Calculated properties

| Compound | Symmetry | Method | ΔH_f [eV per atom] |
|---|---|---|---|
| NiCu15 | P-6m2 | PBEsol | 0.02 |
| Mg2LaSbO6 | R3 | SevenNet-0 (machine-learned potential) | -2.49 |